| Formula | Space group | Method | Result |
|---|---|---|---|
| BaIr4B4 | No. 86 | r2SCAN meta-GGA | Ba 5p PDOS per atom integrated over occupied states 5.9; mean energy of the filled barium 5p states measured from the Fermi level -12.81 eV; Ir 5d PDOS per atom integrated over occupied states 7.9; mean energy of the filled iridium 5d states measured from the Fermi level -3.86 eV; B 2p PDOS per atom integrated over occupied states 2.5; mean energy of the filled boron 2p states measured from the Fermi level -5.08 eV |
| Ca2MnTiO6 | No. 14 | r2SCAN+U | Mn 3d PDOS per atom integrated over occupied states 4.8; mean energy of the filled manganese 3d states measured from the valence band edge -3.68 eV; Ti 3d PDOS per atom integrated over occupied states 2.0; mean energy of the filled titanium 3d states measured from the valence band edge -3.07 eV; O 2p PDOS per atom integrated over occupied states 5.1; mean energy of the filled oxygen 2p states measured from the valence band edge -2.06 eV |
| HfZrZn2Ga | Amm2 | r2SCAN meta-GGA | Ga 4s PDOS per atom integrated over occupied states 1.2; mean energy of the filled gallium 4s states measured from the Fermi level -6.72 eV; Ga 4p PDOS per atom integrated over occupied states 2.6; mean energy of the filled gallium 4p states measured from the Fermi level -2.71 eV |
| ordered Sr0.2Ca0.8Sn3 | No. 123 | r2SCAN meta-GGA | Sn 5s PDOS per atom integrated over occupied states 1.7; mean energy of the filled tin 5s states measured from the Fermi level -6.88 eV; Sn 5p PDOS per atom integrated over occupied states 2.7; mean energy of the filled tin 5p states measured from the Fermi level -2.80 eV |
| LaPd2Al2 | No. 129 | r2SCAN meta-GGA | La 5d PDOS per atom integrated over occupied states 2.1; mean energy of the filled lanthanum 5d states measured from the Fermi level -2.32 eV; La 4f PDOS per atom integrated over occupied states 0.1; mean energy of the filled lanthanum 4f states measured from the Fermi level -1.94 eV; Pd 4d PDOS per atom integrated over occupied states 9.3; mean energy of the filled palladium 4d states measured from the Fermi level -3.64 eV |
| La2RuAgZn | No. 11 | r2SCAN meta-GGA | Ag 4d PDOS per atom integrated over occupied states 9.8; mean energy of the filled silver 4d states measured from the Fermi level -5.12 eV; Zn 3d PDOS per atom integrated over occupied states 10; mean energy of the filled zinc 3d states measured from the Fermi level -7.27 eV |
| CmTeF | No. 129 | r2SCAN meta-GGA | Cm 6d electron count per atom (filled states) 1.6; center of gravity of occupied Cm 6d states relative to the valence band edge Ev -4.00 eV; Cm 5f electron count per atom (filled states) 7.1; center of gravity of occupied Cm 5f states relative to the valence band edge Ev -3.58 eV; Te 5s PDOS per atom integrated over occupied states 1.7; mean energy of the filled tellurium 5s states measured from the valence band edge -10.59 eV |
| Ni3P | Cmcm | r2SCAN meta-GGA | Ni 3d PDOS per atom integrated over occupied states 8.9; mean energy of the filled nickel 3d states measured from the Fermi level -2.22 eV; P 3p PDOS per atom integrated over occupied states 3.8; mean energy of the filled phosphorus 3p states measured from the Fermi level -6.17 eV |
| La2Ag3AuGa4 | P-4m2 | r2SCAN meta-GGA | La 5d PDOS per atom integrated over occupied states 2.1; mean energy of the filled lanthanum 5d states measured from the Fermi level -2.14 eV; La 4f PDOS per atom integrated over occupied states 0.1; mean energy of the filled lanthanum 4f states measured from the Fermi level -1.66 eV; Ag 4d PDOS per atom integrated over occupied states 9.7; mean energy of the filled silver 4d states measured from the Fermi level -5.35 eV |
| Fe3Co4Ge2 | No. 164 | r2SCAN meta-GGA | Ge 4p PDOS per atom integrated over occupied states 3.4; mean energy of the filled germanium 4p states measured from the Fermi level -4.96 eV |
| AgB2S4O16 | No. 2 | r2SCAN meta-GGA | Ag 4d PDOS per atom integrated over occupied states 9.4; mean energy of the filled silver 4d states measured from the valence band edge -2.28 eV; B 2p PDOS per atom integrated over occupied states 1.1; mean energy of the filled boron 2p states measured from the valence band edge -8.07 eV; S 3p PDOS per atom integrated over occupied states 1.3; mean energy of the filled sulfur 3p states measured from the valence band edge -6.76 eV |
| CaMgGe2O6 | C2/c | r2SCAN meta-GGA | Ge 4s PDOS per atom integrated over occupied states 0.5; mean energy of the filled germanium 4s states measured from the valence band edge -7.26 eV; Ge 4p PDOS per atom integrated over occupied states 1.0; mean energy of the filled germanium 4p states measured from the valence band edge -4.11 eV; O 2p PDOS per atom integrated over occupied states 5.2; mean energy of the filled oxygen 2p states measured from the valence band edge -2.41 eV |